First-principles data

When AlAgZr (P-6m2) is calculated with r2SCAN, the formation energy is -0.3 eV per atom.
When a random alloy of Ga1.792Al0.208O3 (R-3c) is calculated with r2SCAN, the formation energy is -2.2 eV per atom.
When a randomly substituted solid solution of Sn0.75Mn0.25S (Pnma) is calculated with r²SCAN+rVV10 (remark: The cell didn't keep the structure that is given, since its atoms moved up to 1.4 Å from their sites, so its values are those of a distorted form), the formation energy is -0.6 eV per atom.
We ran r2SCAN on a random alloy of CaSn0.5Zr0.5O3 (Pnma) and found that its formation energy is -3.1 eV per atom.
We ran r²SCAN+rVV10 on a random alloy of HfS0.222Se1.778 (P-3m1) and found that its formation energy is -1.6 eV per atom.
In the lab, PbS (Fm-3m) shows a formation enthalpy of -100.4 kJ/mol (298 K). We ran r²SCAN+rVV10 on galena (PbS) (Fm-3m) and found that its formation energy is -0.7 eV per atom.
When a random alloy of NiW0.75Mo0.25O4 (P2/c) is calculated with r²SCAN+U, the formation energy is -1.9 eV per atom.
When a randomly substituted solid solution of Al4C2.25Si0.75 (R-3m) is calculated with r2SCAN (remark: The cell didn't keep the structure that is given, since its atoms moved up to 1.3 Å from their sites, so its values are those of a distorted form), the formation energy is 0.0 eV per atom.
We ran r²SCAN+rVV10 on simple cubic Po and found that its formation energy is 0.0 eV per atom.
When Nb2S3 (P21/m) is calculated with r2SCAN, the formation energy is -1.3 eV per atom.
When a random alloy of MgGe0.875Si0.125As2 (I-42d) is calculated with r2SCAN, the formation energy is -0.4 eV per atom.
When Cu3Ba2P4 (Ibam) is calculated with r2SCAN, the formation energy is -0.7 eV per atom.
We ran r²SCAN+rVV10 on CuBa2Ge (R3m) and found that its formation energy is -0.4 eV per atom.
When Bi2OS2 (P4/nmm) is calculated with r²SCAN+rVV10, the formation energy is -0.8 eV per atom.
We ran r2SCAN on a randomly substituted solid solution of Cu2Zn0.25Fe0.75GeSe4 (I-42m) and found that its formation energy is -0.4 eV per atom.
When a random alloy of Mo0.619Cr0.381Si2 (P6222) is calculated with r2SCAN, the formation energy is -0.3 eV per atom.
When ReNiBa2O6 (Fm-3m) is calculated with r2SCAN, the formation energy is -2.3 eV per atom.
As measured, MnO (Fm-3m) has a formation enthalpy of -385.1 kJ/mol (cubic, 298 K). When rock-salt MnO (Fm-3m) is calculated with r²SCAN+U, the formation energy is -2.0 eV per atom.
When a randomly substituted solid solution of Ba0.25Sr0.75Cu2O2 (I41/amd) is calculated with r2SCAN, the formation energy is -1.5 eV per atom.
We ran r2SCAN on FeHfP (Pnma) and found that its formation energy is -1.0 eV per atom.
When a randomly substituted solid solution of NiFeGeO4 (Fd-3m) is calculated with r²SCAN+U, the formation energy is -1.6 eV per atom.
We ran r²SCAN+rVV10 on ordered CdSe0.75S0.25 (Pmn21) and found that its formation energy is -0.7 eV per atom.
We ran r²SCAN+U on LTO NiLa2O4 and found that its formation energy is -3.0 eV per atom.
When SnSeS (P63mc) is calculated with r²SCAN+rVV10, the formation energy is -0.5 eV per atom.